Q: What does r²SCAN give for CrCo2ZnN in P4/mmm?
A: The reflectance dip wavelength is 410 nm and the reflectivity at the dip is 38 %.

Q: What does r2SCAN+rVV10 give for NaHf2Te4 in P2/m?
A: The reflectance dip wavelength is 450 nm and the reflectivity at the dip is 19 %.

Task: estimate the r2SCAN+rVV10 result for Ca2P in Fm-3m.
Answer: reflectance dip wavelength 510 nm and reflectivity at the dip 18 %

Q: What does r2SCAN+rVV10 give for Cu2HgGeTeSe3 in Cm?
A: The reflectance dip wavelength is 570 nm and the reflectivity at the dip is 30 %.

Q: What does r²SCAN give for Sc4Pd2Cu3 in C2/m?
A: The reflectance dip wavelength is 480 nm and the reflectivity at the dip is 37 %.

Q: What does r²SCAN give for BaPt2Cd4 in P42/mnm?
A: The reflectance dip wavelength is 490 nm and the reflectivity at the dip is 49 %.

Task: estimate the r²SCAN result for Y2RuGa4Ge2 in I4/mmm.
Answer: reflectance dip wavelength 470 nm and reflectivity at the dip 42 %

Task: estimate the r²SCAN result for Ba2PdO4 in I4/mmm.
Answer: reflectance dip wavelength 500 nm and reflectivity at the dip 13 %